First-principles data

| Formula | Symmetry | Functional | Formation energy per atom [eV/atom] |
|---|---|---|---|
| Li3Nb6O11 | #164 | r²SCAN | -2.51 |
| LiZn4AlSi6S6 | Cmc21 | r2SCAN+rVV10 | -0.71 |
| Nb2KrF12 | #2 | r2SCAN+rVV10 | -2.70 |
| La2PN | #166 | HSEsol | -1.48 |